Formula & Space group & System & Theory & Surface energy per unit area [J m-2] \\
\hline
Si2N2O & Cmc21 & (010) surface, 11.1 Å film & SevenNet-l3i5 (machine-learned potential) & 2.08 \\
rutile WO$_2$ & P4$_2$/mnm & (100)-oriented surface, 12.5 Å thick layer & WC & 1.86 \\